{"compound": "CoAsTe", "space_group": "P2₁3", "system": "Se at the As position (SeAs), substitution level 1/16", "method": "HSE06 hybrid DFT", "remark": "doubtful: it includes the strain energy of another functional's geometry", "substitutional energy [eV]": 0.41}
{"compound": "Rh₃Ti", "space_group": "Pm-3m", "system": "Mn at the Ti position (MnTi), substitution level 1/8", "method": "HSE06 hybrid DFT", "remark": "doubtful", "substitutional energy [eV]": 2.22}
{"compound": "ScHf2Zn9", "space_group": "C2/m", "system": "Cd substituting for Zn (site 2 of 3), 1 in 27", "method": "optB88-vdW", "remark": "doubtful: it includes the strain energy of another functional's geometry", "substitutional energy [eV]": 0.59}
{"compound": "Hg₂AgBSe₄", "space_group": "I-4", "system": "Sb at the Hg position (SbHg) (site 1 of 2), substitution level 1/8", "method": "r2SCAN meta-GGA", "remark": "doubtful", "substitutional energy [eV]": 1.44}
{"compound": "Nb", "space_group": "Im-3m", "system": "Ru substituting for Nb, 1 in 32", "method": "r2SCAN meta-GGA", "substitutional energy [eV]": -1.05}
{"compound": "Ta₂LaBa₃O₉", "space_group": "P-3m1", "system": "Ti at the Ta position (TiTa), substitution level 1/6", "method": "r2SCAN-L", "remark": "doubtful: it includes the strain energy of another functional's geometry", "substitutional energy [eV]": -1.63}
{"compound": "delta′-dititanium nitride", "system": "Si at the Ti position (SiTi), substitution level 1/20", "method": "DFT (PBEsol)", "substitutional energy [eV]": 2.77}
{"compound": "delta-Ni₂Al₃", "system": "Cu at the Ni position (CuNi), substitution level 1/18", "method": "HSE06 hybrid DFT", "substitutional energy [eV]": 0.91}
{"compound": "AuAg2SiSe4", "space_group": "I-42m", "system": "Sb substituting for Si, 1 in 4", "method": "PET-OMat-S (machine-learned potential)", "substitutional energy [eV]": 0.87}
{"compound": "L12 trinickel silicide", "system": "Ir at the Si position (IrSi), substitution level 1/8", "method": "MACE-MPA-0 (machine-learned potential)", "substitutional energy [eV]": 2.28}
{"compound": "AlPdCaSi₂", "space_group": "I-4m2", "system": "As at the Si position (AsSi), substitution level 1/18", "method": "PET-MAD-S 1.6 (machine-learned potential)", "substitutional energy [eV]": -0.14}
{"compound": "ZnCu₇", "space_group": "Fm-3m", "system": "Ga at the Zn position (GaZn), substitution level 1/4", "method": "HSE06 hybrid DFT", "remark": "doubtful: it includes the strain energy of another functional's geometry", "substitutional energy [eV]": -0.28}
{"compound": "Pd₉V₂Y", "space_group": "P4/mmm", "system": "Au at the Pd position (Au_Pd) (site 2 of 4), substitution level 1/18", "method": "r2SCAN+D3(BJ)-ATM", "remark": "doubtful: it includes the strain energy of another functional's geometry", "substitutional energy [eV]": 0.02}
{"compound": "Al₅CoTa", "space_group": "P4/mmm", "system": "Pd at the Co position (PdCo), substitution level 1/4", "method": "PET-OMat-S (machine-learned potential)", "substitutional energy [eV]": 0.05}
{"compound": "chalcopyrite copper gallium sulfide", "space_group": "I-42d", "system": "Fe at the Ga position (FeGa), substitution level 1/8", "method": "DFT (PBEsol)", "substitutional energy [eV]": 1.28}
{"compound": "MoNb₅", "space_group": "P4/mmm", "system": "Mn at the Nb position (MnNb) (site 1 of 3), substitution level 1/20", "method": "vdW-DF-cx", "remark": "doubtful: it includes the strain energy of another functional's geometry", "substitutional energy [eV]": -0.01}